DFT results

According to PBEsol, the (110) surface of Mg2C (space group Fm-3m) (3.8 Å film) (remark: doubtful) has a work function of 3.63 eV.